Calculated properties

| crystal | space group | method | permittivity at 633 nm (ε1) | permittivity at 633 nm (ε2) |
|---|---|---|---|---|
| La2Rh3ZnGe4 | P-4m2, #115 | DFT (r2SCAN) | -2.7 | 12 |